Relaxed structures from a DFT study of the gas-phase protolysis Pt(CH3)3Cp + HBr → Pt(CH3)3Br + CpH

They can include metastable forms and fragments. Learned potentials proposed many of the starting structures.

A free molecule (1 Br, 3 C, 9 H and 1 Pt atoms, singlet), relaxed in ωB97X-D3(BJ):
14
pbc="F F F"
Pt -0.969 0.199 0.017
Br -2.68 1.385 -1.284
C 0.009 -0.899 1.425
H -0.136 -0.408 2.404
H -0.456 -1.9 1.463
H 1.089 -1.025 1.257
C -0.011 -0.906 -1.348
H -0.082 -0.361 -2.299
H 1.035 -1.101 -1.077
H -0.57 -1.854 -1.409
C 0.516 1.529 0.185
H 0.29 2.114 1.092
H 1.501 1.054 0.278
H 0.464 2.172 -0.704

The products' complex (1 Br, 8 C, 15 H and 1 Pt atoms, singlet), relaxed in ωB97X-D3(BJ):
25
pbc="F F F"
Pt 0.113 0.409 -1.044
C 1.394 0.826 0.488
H 2.444 0.613 0.24
H 1.131 0.251 1.39
H 1.308 1.906 0.708
C 1.085 -1.361 -1.104
H 2.117 -1.233 -1.454
H 1.081 -1.806 -0.101
H 0.512 -1.97 -1.817
C 1.487 1.134 -2.331
H 2.515 1.057 -1.95
H 1.395 0.623 -3.299
H 1.221 2.196 -2.465
C -1.135 -1.534 1.51
H -0.881 -2.592 1.602
C -1.024 -0.597 2.475
H -0.649 -0.754 3.489
C -1.498 0.731 1.953
H -2.418 1.049 2.478
C -1.836 0.435 0.514
H -2.381 1.114 -0.145
C -1.662 -0.906 0.286
H -1.984 -1.436 -0.612
Br -1.569 0.305 -2.905
H -0.766 1.543 2.093
